{"compound": "Ti6PdAu", "space_group": "Pm-3, #200", "method": "OFR2", "density of states within about 0.4 eV of the Fermi level [states/eV per atom]": 1.210}
{"compound": "Nb2CN", "space_group": "P3m1, #156", "method": "DFT-PBEsol", "density of states within about 0.4 eV of the Fermi level [states/eV per atom]": 0.373}
{"compound": "Y4Rh3Pd", "space_group": "P4/mmm, #123", "system": "Ni atom occupying a Rh lattice site (site 3 of 3), on 1 of 12 sublattice sites", "method": "DFT-r2SCAN", "density of states within about 0.4 eV of the Fermi level [states/eV per atom]": 0.509}
{"compound": "La2AuGe", "space_group": "P2_1/m, #11", "system": "neutral Ar interstitial, 32-atom simulation cell", "method": "DFT-HSE06", "density of states within about 0.4 eV of the Fermi level [states/eV per atom]": 0.709}
{"compound": "Co3Ni2Cu2", "space_group": "R3m", "method": "r2SCAN+rVV10", "density of states within about 0.4 eV of the Fermi level [states/eV per atom]": 0.802, "spin polarisation near the Fermi level [%]": -65.95, "largest spin moment on one atom [μB]": 1.951}
{"compound": "A15 Nb3Au", "system": "Li atom occupying a Nb lattice site, on 1 of 24 sublattice sites", "method": "r2SCAN+SOC", "density of states within about 0.4 eV of the Fermi level [states/eV per atom]": 1.010}
{"compound": "LaIr2Zn2B", "space_group": "P4/mmm", "system": "Ba substituting for La, 1 in 4", "method": "HSEsol", "density of states within about 0.4 eV of the Fermi level [states/eV per atom]": 0.261}
{"compound": "potassium silver trifluoride", "space_group": "I4/mcm, #140", "method": "LAK", "density of states within about 0.4 eV of the Fermi level [states/eV per atom]": 0.280}
{"compound": "SrNiSn3", "space_group": "I4mm, #107", "method": "DFT-PBEsol", "density of states within about 0.4 eV of the Fermi level [states/eV per atom]": 0.348}
{"compound": "SrMg6Ge2", "space_group": "P4/mmm, #123", "system": "As atom occupying a Ge lattice site, on 1 of 8 sublattice sites", "method": "HSE03", "density of states within about 0.4 eV of the Fermi level [states/eV per atom]": 0.307}
{"compound": "fluorite-type platinum dialuminide", "system": "Cr atom occupying an Al lattice site, on 1 of 16 sublattice sites", "method": "DFT-r2SCAN", "density of states within about 0.4 eV of the Fermi level [states/eV per atom]": 0.377, "spin polarisation near the Fermi level [%]": 0.83, "net spin moment of the cell [μB]": 3.617, "largest spin moment on one atom [μB]": 3.468}
{"compound": "LaCuO3", "space_group": "R-3c", "method": "MS1", "density of states within about 0.4 eV of the Fermi level [states/eV per atom]": 0.231}
{"compound": "NbWS3Te", "space_group": "Pmm2, #25", "system": "Fe atom occupying a W lattice site (6-fold site), doped with 12.5% iron", "method": "DFT (LDA)", "density of states within about 0.4 eV of the Fermi level [states/eV per atom]": 0.364}
{"compound": "Zn4Cu3Ag", "space_group": "R-3m, #166", "method": "DFT-PBEsol", "density of states within about 0.4 eV of the Fermi level [states/eV per atom]": 0.270, "highest zone-centre vibration of the computed cell [cm⁻¹]": 238.0, "energy of mixing from ZnAg and ZnCu in the Fd-3m structure [meV/atom]": 24.65}
{"compound": "La6RhCo2", "space_group": "P-31m, #162", "method": "r2SCAN+rVV10+SOC", "density of states within about 0.4 eV of the Fermi level [states/eV per atom]": 0.882}
{"compound": "La2Zn3InAl4", "space_group": "P-4m2, #115", "method": "DFT-PBEsol", "density of states within about 0.4 eV of the Fermi level [states/eV per atom]": 0.267}